We ran LC-ωPBE-D3(BJ)/SMD//B3LYP-D4 with no outer waters and a literature proton hydration energy on the reaction [WO2(C2O4)(OH)(H2O)]⁻(aq) ⇌ [WO2(C2O4)(OH)2]²⁻(aq) + H⁺(aq) (ligand, in any protonation state: oxalate) (remark: the same calculation in ωB97M-V/SMD missed its lab check; the method's mean absolute error on like measurements is 4.1 log units) and found that its ionisation constant pKa at 25 °C is 5.4.

When the acid dissociation [Ni(C2HO4)(H2O)5]⁺(aq) ⇌ [Ni(C2O4)(H2O)4](aq) + H2O + H⁺(aq) (ligand, in any protonation state: oxalate) is calculated with PBE0-D3(BJ)/SMD//B3LYP-D4 with no outer waters and a literature proton hydration energy (remark: the same calculation in ωB97M-V/SMD missed its lab check; the method's mean absolute error on like measurements is 4.1 log units), the ionisation constant pKa at 25 °C is -0.4.